Compound, System, Method, Remark, Result
platinum thermal ALD on the Pt(111) surface by alternating Pt(CH3)2(CO)2 and NH3 pulses, "doses: 10 Pa for 2 s then 100 Pa for 10 s, with 5 s purges", a mean-field microkinetic model on rev-vdW-DF2 (worse than guessing on published processes), "this model missed its lab check; the model has no sink for the precursor's carbon, so any that stays limits growth; saturation is unsure, as dense layers rebuild the surface; self-limited growth", "net GPC (Pt, 300 °C) 7.1 atoms/nm²; net GPC (Pt, 400 °C) 7.0 atoms/nm²"
"thermal ALD of PtSi on Si-terminated PtSi(011) (axes b < a < c) from PtF6, then SiHCl3, then H2", "doses: 10 Pa for 2 s then 100 Pa for 10 s then 100 Pa for 10 s, with 5 s purges", a mean-field microkinetic model on r²SCAN+rVV10//rev-vdW-DF2 (worse than guessing on published processes), "this model missed its lab check; saturation is unsure, as dense layers rebuild the surface; no growth of PtSi; that may be false, as this functional puts deposition too far uphill", "net GPC (Pt, 100 °C) 0.013 atoms/nm²; net GPC (Si, 100 °C) 0.00 atoms/nm²"